DFT results

We ran DFT (r2SCAN) on barium dititanate [C2] (temperature: 100) and found that its r2SCAN BTE lattice thermal conductivity along c at 100 K is 8.15 W/(m·K). When Ag2BeSnSe4 [I-42m] (temperature: 100, grain: 2) is calculated with r²SCAN+rVV10, the r2SCAN BTE lattice thermal conductivity along c at 100 K is 2.31 W/(m·K).